Computed values

- an In vacancy with added H near the interface of amorphous HfO2 on amorphous In2O3, 3.0 Å into the amorphous In2O3 from interface 1: HISS (remark: one site in one model; a metastable level in HSE06; the glass itself may hold the carrier; includes a wider rearrangement of the stack; its depth differs with its charge; the same calculation in HSE06 missed its lab check) transition level above valence band of amorphous In2O3 (+2/+1) 1.99 eV